DFT results

HSE06 gives rhombohedral K2InBiBr6 [R3] a calculated maximum bandgap in the neighbourhood of the Fermi energy of 2.470 eV and a calculated gap between the highest occupied and lowest unoccupied levels of 2.470 eV.